A Ge atom (bonded to 3 Ge at 2.50 to 2.57 Å; 0.0 Å from the defect's centre; at the interface) at a Ge dangling bond (backed by three Ge) (charge 0; spin moment 1 μB; at the interface) in a stack of structural model 2 of GeO2 on (001)-oriented Ge was studied in DFT-HSE06 (remark: one small model of the interface), where its q_IAO(Ge) in the ground state equals 0.04 e.